Computed values

cubic CoSi in #198, boron dopant on a silicon site by DFT-r2SCAN -> defect relaxation volume (216-site supercell) -4.7 Å³, shortest defect–Co distance 2.18 Å, displacement of the B defect atom from its site center 0.07 Å, Q_Bader(B), defect atom -0.19 e
amorphous In-Ga-Zn oxide (In:Ga:Zn = 1:1:4), O atom (bonded to 1 In and 2 Ga; 3.02 Å from the defect) at an O vacancy holding one H (charge +1; as H on metal; the missing O was bonded to 1 Ga and 2 Zn; nearest metals Zn at 1.9 Å, Ga at 1.9 Å, Zn at 2.3 Å, Zn at 3.5 Å and In at 3.6 Å) by DFT-r2SCAN (remark: such values missed their lab check; a learned potential made the glass) -> ¹⁷O quadrupolar coupling constant C_Q 5.15 MHz, EFG asymmetry parameter η 0.48
O interstitial in amorphous In-Ga-Zn-O (In:Ga:Zn = 3:1:1), at a site where it rests at charge 0 as a peroxide ion, with O bonded to Ga at 1.97 Å, In at 2.19 Å, and O bonded to Zn at 2.01 Å, In at 2.20 Å, Fermi level at the conduction band minimum, against ½O2 by DFT-r2SCAN (remark: a learned potential made the glass; not checked against measurements, and a related check on crystals missed; a single hole may be bound too weakly; one site in one model; a lower form of another sort isn't counted) -> defect formation energy, q = -1 0.93 eV
Si dangling bond (backed by two Si and one Ge) with added H near the interface of SiO2 on Si0.75Ge0.25(110) strained to Si, 0.9 Å deep in Si0.75Ge0.25, measured from interface 2 by HISS (remark: one site in one model; shallow levels aren't counted; a lower structure may be missing) -> stable charge state across the Si0.75Ge0.25 band gap 0.00 e
the reaction CHC* → C2* + H* on Mo(110) by harmonic transition-state theory on optB88-vdW//rev-vdW-DF2 (remark: the same calculation in rev-vdW-DF2 missed its lab check on barriers) -> 200 °C forward rate constant, log10(k/s⁻¹) 3.3, 300 °C forward rate constant, log10(k/s⁻¹) 5.1, 400 °C forward rate constant, log10(k/s⁻¹) 6.3, log10 of the backward rate constant in site⁻¹ s⁻¹ at 300 °C and unit coverages 3.0
wurtzite-type AlN with zinc substituted on 16.7% and hafnium on 16.7% of the cation sites, (0001) film, 0% epitaxial strain, one Al32Zn8Hf8N48 SQS supercell by DFT-PBEsol (remark: the same calculation in r2SCAN+rVV10 missed its lab check) -> ε∞ (E ⊥ c) 5.54, optical dielectric constant along the c-axis 5.82
Ca-doped SrTiO3 perovskite (4 Ca replacing Sr per 8 f.u.), one quasi-random cell, (001) film clamped to the lattice of SrMoO3, space group Pm by r2SCAN+rVV10 (remark: not checked against measurements; for one orientation of the dopants) -> average in-plane normal stress (positive in tension) 4.4 GPa, applied biaxial strain (positive for tension) 2.42 %
β-Si3N4(0001) with 6.0 NH2 and 6.0 NH per nm², band of the symmetric N-H stretch of NH2 bonded to Mo (one mode per cell) at the reacting site after the step N-MoF5* + NH3 → N-MoF4(NH2)* + HF (earlier: MoF6 binds at N-H and loses F as HF; one surface proton had also moved), 1.5 nm² cell by rev-vdW-DF2 (remark: not checked against measurements; the product may have lower forms) -> integrated IR absorption intensity per cell, polarised along the surface normal 13 km/mol
a-TiO2 (4.1 OH/nm²), reaction O-H* + Hf(NMe2)4 → O-Hf(NMe2)3* + HNMe2 (Hf(NMe2)4 = tetrakis(dimethylamido)hafnium) at a full inhibitor layer of pyridine (bound by pyridine + H* → C5H6N*; 1.4 per nm²), 10 Pa gas pressure, 1.46 nm² cell by transition-state theory on optB88-vdW//r2SCAN+rVV10 (remark: not checked against measurements; includes a rearrangement of the surface; one patch of a glass that a learned potential made; the reference layer relaxed to a lower form; with estimated vibrations) -> Arrhenius activation energy for product desorption into the gas phase at 250 °C 0.70 eV, lg(k_des/s⁻¹) for gaseous product desorption, T = 250 °C 11.3
Nb3Ga2 in P4/mbm, r2SCAN structure by r2SCAN + Boltzmann transport with a constant relaxation time (remark: this method missed its lab check on Hall coefficients for a constant mean free path; so anisotropic that a polycrystal's value can lie far from the mean) -> 295 K ordinary Hall coeff. (low field, B along a, − for electrons, + for holes) 4.03 ×10⁻¹⁰ m³/C, RH (ordinary, B → 0, B ∥ c, T = 295 K, negative if electron-like) -1.33 ×10⁻¹⁰ m³/C, direction-averaged ordinary low-field Hall coefficient RH at 295 K (negative for electrons) 2.25 ×10⁻¹⁰ m³/C
amorphous multicomponent oxide with In, Ga and Zn cations in a mole ratio of 2:1:2, In atom (bonded to 5 O; 3.78 Å from the defect) at interstitial H (charge +1; as a hydroxyl; nearest metals In at 2.6 Å, In at 2.7 Å, Zn at 2.7 Å, Zn at 2.8 Å and Zn at 3.0 Å) by DFT-r2SCAN (remark: such values missed their lab check, which had only other elements; a learned potential made the glass; the sign means little, as η is near 1) -> ¹¹⁵In quadrupole coupling C_Q (eQV_zz/h) 248 MHz, EFG asymmetry parameter η 0.95
α-quartz SiO2 in P3221, As on Si's site next to interstitial H, net spin 0 μB at charge +2 and 1 μB at charge +1 by DFT-HSE06 (remark: it has rearranged away from the named sites; one charge is never the lowest (negative U); the pair isn't bound at some charges; one vibration describes it poorly; such barriers missed their lab check, and real ones can be far lower) -> height of the crossing point above the initial-state minimum in the configuration coordinate diagram, electron capture at q = +2 2.09 eV, ΔEb for e⁻ capture (Marcus), initial charge state +2 0.22 eV, classical activation energy for hole capture at charge +1, from the CC diagram 0.10 eV, Marcus barrier for valence-band hole capture by the +1 charge state 0.01 eV
tetragonal NbAs in #109, freestanding 1.77 nm thick membrane with (001) surface orientation, made, 12 atomic planes, different top and bottom terminations (top: Nb), ordered array of 8.3 F adatoms per nm² on the upper surface, at 300 K, current flow in the poorer-conducting in-plane ⟨100⟩ direction by DFT-r2SCAN (remark: not checked against measurements) -> ballistic electrical conductance per unit width with a rigid -0.2 eV shift of the Fermi level 6.30 G₀/nm, ballistic electrical conductance per unit width with a rigid -0.1 eV shift of the Fermi level 5.30 G₀/nm, ballistic electrical conductance per unit width with a rigid +0.1 eV shift of the Fermi level 3.57 G₀/nm, ballistic electrical conductance per unit width with a rigid +0.2 eV shift of the Fermi level 3.07 G₀/nm
cubic Ta in #229, In substituting for Ta at the unstable stacking fault for 1/2[1-11] slip on (110) by PBEsol on r2SCAN geometries (remark: not checked against measurements) -> ΔE_seg (site adjacent to the fault plane, nearest position, negative = segregation favored) 0.007 eV
β-Ga2O3, interstitial hydrogen, μi = μi(pure element) for every species by DFT-HSE06 (remark: a lower state may be missing; not checked against measurements) -> formation energy ΔEf with the Fermi level at the center of the bandgap -0.90 eV, preferred defect charge q with the electron chemical potential at mid-gap 1 e, E_form at the VBM (q = +1) -3.01 eV
polar o-phase (Pca21) ZrO2 (011) film with 8 layers of metal ions and vacuum on both sides, P along c, adsorption of 1 OH⁻ on the P+ surface and 1 H⁺ on the P− surface per 38 Å² by r2SCAN+rVV10 (remark: not checked against measurements) -> ECN of cation layer 1 from the P+ surface 5.6, ECN of cation layer 2 from the P+ surface 6.5, ECN of cation layer 3 from the P+ surface 6.8, ECN of cation layer 4 from the P+ surface 6.7, ECN of cation layer 5 from the P+ surface 6.7, ECN of cation layer 6 from the P+ surface 6.7
reduced-density amorphous InGaZnO4 (ρ = 4.75 g cm⁻³), O atom (bonded to 1 In and 2 Ga at 1.83 to 2.19 Å), non-defective cell, melt-quench realization 4 by HSE06 on r2SCAN geometries (remark: such values missed their lab check; a learned potential made the glass) -> ¹⁷O quadrupolar coupling constant C_Q -5.54 MHz
gas-phase reaction SiMe(NH2)3 → SiMe(NH2)2 + NH2 by r2SCAN-D4//PBE0-D3(BJ) (remark: not checked against measurements) -> BDE at 298 K 437.6 kJ/mol
the gas-phase reaction PEt3 + H2O → PEt2(OH) + C2H6 by CCSD(T)//PBE0-D3(BJ) (remark: not checked against measurements) -> 298 K reaction enthalpy -35.3 kJ/mol
amorphous multicomponent oxide with In, Ga and Zn cations in a mole ratio of 3:2:1, O atom (bonded to 1 In, 2 Ga and 1 Zn; to 1 In and 2 Ga without the defect; 3.53 Å from the defect) at an O vacancy (charge 0; the missing O was bonded to 2 In and 1 Zn; nearest metals In at 1.6 Å, In at 2.3 Å, Ga at 2.8 Å, Zn at 2.9 Å and Ga at 3.4 Å) by LAK on r2SCAN geometries (remark: such values missed their lab check; a learned potential made the glass) -> ¹⁷O quadrupolar coupling constant C_Q -1.95 MHz
H2O2_ad → 2 OH_ad on Ni(111) by harmonic transition-state theory on r2SCAN+rVV10//rev-vdW-DF2 (remark: the same calculation in rev-vdW-DF2 missed its lab check on barriers; the saddle is mainly another motion than the bond's breaking) -> 200 °C forward rate constant, log10(k/s⁻¹) 12.4, 300 °C forward rate constant, log10(k/s⁻¹) 12.5, 400 °C forward rate constant, log10(k/s⁻¹) 12.6, log10 of the backward rate constant in site⁻¹ s⁻¹ at 300 °C and unit coverages -24.1, log10 of the reactive sticking coefficient at 300 °C 0.0
amorphous Al2O3 with 7.2 OH per nm², reaction WF6 → WF5* + F*, 1.11 nm² cell by optB88-vdW//r2SCAN+rVV10 (remark: not checked against measurements; one patch of a glass that a learned potential made; other bonds change too; the slab has a lower form) -> reaction energy with the products still adsorbed, referenced to the separated reactants -1.47 eV
amorphous multicomponent oxide with In, Ga and Zn cations in a mole ratio of 2:3:1, In atom (bonded to 6 O; 3.97 Å from the defect) at an O vacancy holding one H (charge -1; as H on metal; the missing O was bonded to 2 In, 1 Ga and 1 Zn; nearest metals In at 1.5 Å, In at 1.8 Å, In at 2.6 Å, In at 2.8 Å and Ga at 3.4 Å) by DFT-r2SCAN (remark: such values missed their lab check, which had only other elements; a learned potential made the glass; metals trap two of the electrons, and in HSE06 such forms are almost never as stable as charge +1) -> ¹¹⁵In quadrupole coupling C_Q (eQV_zz/h) 234 MHz, EFG asymmetry parameter η 0.80
loss of one H atom from adsorbed C2H6 to the Pt(111) surface, leaving C2H5* and H* by harmonic transition-state theory on rev-vdW-DF2 (remark: this method missed its lab check on barriers) -> 200 °C forward rate constant, log10(k/s⁻¹) 6.5, 300 °C forward rate constant, log10(k/s⁻¹) 7.4, 400 °C forward rate constant, log10(k/s⁻¹) 8.1, log10 of the backward rate constant in site⁻¹ s⁻¹ at 300 °C and unit coverages 6.1, log10 of the reactive sticking coefficient at 300 °C -4.2